Computed values

Formula & Space group & Theory & Mean Bader charge on yttrium atoms [e] & Mean Bader charge on rhodium atoms [e] & Mean Bader charge on platinum atoms [e] \\
\hline
rhombohedral Y$_{3}$Rh$_{8}$Pt & R-3m & r²SCAN & 1.76 & -0.52 & -1.11 \\